According to vdW-DF-C09, monoclinic HfO<sub>5</sub>SeZr in Pm (-0.5% [010] uniaxial strain) has a calculated band gap E<sub>g</sub> of 0.94 eV.
At the HSE06 hybrid DFT level, Ba2ScBiPb2O9 in Cmmm shows a calculated band gap E<sub>g</sub> of 2.21 eV.
According to vdW-DF, rhombohedral As<sub>2</sub>In<sub>5</sub>N<sub>3</sub> in R3m has a calculated band gap E<sub>g</sub> of 0.00 eV.
According to r²SCAN+D3(BJ), hexagonal Se<sub>8</sub>TaW<sub>3</sub> in P-6m2 (under uniaxial strain of +2% in the [11-20] direction, other dimensions fixed) has a calculated band gap E<sub>g</sub> of 0.00 eV.
According to PBEsol+DMFT, Mn2Fe3Pt3 in R3m has a calculated band gap E<sub>g</sub> of 0.00 eV.
At the HSE06 hybrid DFT level, tetragonal Cd<sub>8</sub>NbTi in P4/m shows a calculated band gap E<sub>g</sub> of 0.00 eV.
According to optB88-vdW, orthorhombic S<sub>2</sub>Sc<sub>2</sub>Te in Immm (+3% equibiaxial strain in (001)) has a calculated band gap E<sub>g</sub> of 1.02 eV.
According to r2SCAN meta-GGA, an isolated sheet of HgSe<sub>2</sub>Sn has a calculated band gap E<sub>g</sub> of 0.54 eV.
According to TASK, orthorhombic CdO<sub>8</sub>SiZn<sub>5</sub> in Immm has a calculated band gap E<sub>g</sub> of 2.17 eV.
At the GGA-PBEsol level, trigonal niobium subcarbide in P-3m1 shows a calculated band gap E<sub>g</sub> of 0.00 eV. In experiments on NbC0.5 (alloy, orthorhombic), the band gap is 0 eV (a metal, no gap).
According to HSE06 hybrid DFT, rhombohedral Be<sub>2</sub>Mg<sub>2</sub>Te<sub>5</sub>Zn in R3m has a calculated band gap E<sub>g</sub> of 0.00 eV.
At the RS-DDH level, triclinic nitrogen(IV) oxide in P-1 shows a calculated band gap E<sub>g</sub> of 6.64 eV.